At the r2SCAN meta-GGA level, a (110)-oriented surface of Ti3NbRu4 (P4/mmm) (8.7 Å thick) shows an average nearest-neighbor distance of 2.587 Å, a film thickness (nucleus to nucleus) of 6.865 Å and a shortest nearest-neighbor distance of 2.486 Å.
According to mBEEF, Sn substituting for P (site 1 of 2) in CaP (P-62m) (1 in 18) (remark: doubtful: it includes the strain energy of another functional's geometry) has a substitution energy of 2.4 eV.